DFT results

Q: What does PET-OMat-S (machine-learned potential) give for Np1 Sb1 Te1 (space group P4/nmm, tetragonal)?
A: The elastic constant C44 is 32.08 GPa, the Poisson's ratio (Hill average) is 0.249, the longitudinal speed of sound in a polycrystal is 3.293 km/s, the transverse speed of sound in a polycrystal is 1.903 km/s and the elastic Debye temperature is 206.2 K.

Q: What does PBEsol give for Al1 La1 Li1 Y1 (space group P4mm, tetragonal)?
A: The density of states within about 0.2 eV of the Fermi level is 0.678 states/eV per atom and the mean Fermi velocity is 2.756 10⁵ m/s.